rhombohedral AlCu3Ni3Ru (R3m) was studied in PBEsol, where its electronic density of states near the Fermi level (within about 0.2 eV) equals 0.935 states/eV per atom.
Within optB88-vdW, tetragonal Sn3GaMg4Ba2 (P-4m2) (+1.5% strain applied along the [001] axis) is found to have an electronic density of states near the Fermi level (within about 0.2 eV) of 0.366 states/eV per atom.
Within r²SCAN, orthorhombic Cu2AlRh (Pmm2) (biaxial ε_∥ = -2%, (001) plane) is found to have an electronic density of states near the Fermi level (within about 0.2 eV) of 0.381 states/eV per atom, an E_strained − E_unstrained of 9.554 meV per atom and a ⟨σ_∥⟩ (tension positive) of -5.941 GPa.
Nb2CSe2 (P-3m1) was studied in HSE06+D3(BJ), where its electronic density of states near the Fermi level (within about 0.2 eV) equals 0.167 states/eV per atom.